Q: What does PBEsol at r2SCAN's lattice give for As on N's site next to P on N's site in wurtzite GaN [P63mc] (charge +1, C1 symmetry)?
A: The average distance between the defect P atom and 4 neighboring Ga atoms is 2.230 Å.